CdGeBi$_2$ (I$\bar{4}$2d, tetragonal) by r2SCAN -> relative energy of the α-NaFeO$_2$-type phase 68 meV atom⁻¹
chalcopyrite ZnGeSb$_2$ (I$\bar{4}$2d, tetragonal) by r2SCAN -> relative energy of the α-NaFeO$_2$-type phase 219 meV atom⁻¹
LiGaO$_2$ (I$\bar{4}$2d, tetragonal) by r²SCAN+rVV10 -> relative energy of the α-NaFeO$_2$-type phase 2 meV atom⁻¹